Calculated properties

Ca1 Cl2 N2 [No. 12], +0.8% (001) biaxial strain; G0W0+BSE; energy of the lowest bright exciton 7.978 eV; refractive index at 589 nm with excitons 1.548
NaH3N3C3O3Cl [No. 160], under biaxial strain of -2.25% in the (0001) plane, other dimensions fixed; G0W0+BSE (remark: doubtful: the step to a band edge, which was taken from another method's bands, may not hold here); energy of the lowest bright exciton 7.471 eV